DFT results

Within DFT (r2SCAN), a (100)-oriented CaPtSi$_{3}$ surface (I4mm) (remark: on (100), S nearest to Ca, H to Si) is found to have a r2SCAN activation energy for dissociation of adsorbed H$_{2}$S of 0.15 eV and a H$_{2}$S dissociation TS energy (r2SCAN) of -0.407 eV.
The (211) surface of TmNiB4 (Pbam) was studied in DFT (r2SCAN) (remark: on (211), next to Tm), where its r2SCAN activation energy for dissociation of adsorbed H$_{2}$S equals 0.08 eV.
Within DFT (r2SCAN), the (114) surface of Pd7In (I4/mmm) (remark: on (114), next to Pd) is found to have a r2SCAN activation energy for dissociation of adsorbed H$_{2}$S of 0.06 eV, a DFT-r2SCAN energy of side-by-side H$_{2}$S dissociation products of -1.75 eV and a H$_{2}$S dissociation TS energy (r2SCAN) of -0.808 eV.
The (100) surface of CaPd5Ge2 (I4/mmm) was studied in DFT (r2SCAN) (remark: on (100), S next to Ca, H to Pd), where its r2SCAN activation energy for dissociation of adsorbed H$_{2}$S equals 0.09 eV and its H$_{2}$S dissociation TS energy (r2SCAN) equals -0.573 eV.